The (110) face of cubic cadmium oxide (F$\bar{4}$3m, cubic) (5.4 Å film) was studied in HSE06+D3(BJ), where its calculated E$_g$ (direct) equals 1.919 eV. In experiments on bulk CdO (rocksalt, Fm-3m), the smallest direct gap is 2.35 eV (direct optical gap).